formula & space group & theory & result \\
\hline
YMg4Ni2 & P42/mnm & r²SCAN & Y 4d contribution to N(E$_{F}$) in states per eV per Y atom 1.14; Ni 3d contribution to N(E$_{F}$) in states per eV per Ni atom 0.44 \\
HgK$_{2}$Po$_{2}$ & Ibam & r²SCAN+rVV10 & calculated energy band gap 0.99 eV \\
AgPtSc$_{2}$ & P4/mmm & r²SCAN & perceptual lightness L* 70; a* (CIELAB colour) 7; yellowness (b*) 24; C* (CIELAB color) 25 \\
Pd7GeSb2 & I4/mmm & r²SCAN & magnitude of the Sb quadrupole coupling constant 138 MHz; max. NQR freq. (Sb) 41.3 MHz \\
WFe$_{2}$Ba$_{3}$O$_{9}$ & P-3m1 & r²SCAN+U & Fe spin moment magnitude (with SOC) 3.86 Bohr magnetons \\
In$_{3}$Cu$_{2}$Ba & P6/mmm & r²SCAN & d$_{NN}$(Cu–In) 2.78 Å; d$_{NN}$(Ba–Cu) 3.52 Å \\
WO$_{3}$ & Im-3 & r²SCAN & number of 5d electrons per tungsten atom in filled states 3.0; occupied W 5d band center relative to the valence band maximum -4.40 eV; number of 2p electrons per oxygen atom in filled states 4.8; occupied O 2p band center relative to the valence band maximum -2.62 eV \\
BaAl2P2 & P21/c & r²SCAN & volume per atom 24.4 A^3/atom \\